DFT results

NaAg3Te2 (P321) by r2SCAN+rVV10 -> net magnetization 0.00 Bohr magnetons per atom